rhombohedral Br₂CaHg in R3̄m, (112̄0) facet, 10.4 Å thick | DFT-r2SCAN | computed band-gap energy 3.2 eV
hexagonal MoTe₂ in P6₃mc | rVV10 | computed band-gap energy 0.7 eV [experimental value: MoTe2 (2H, P63/mmc): band gap = 1.0 eV (bulk, indirect)]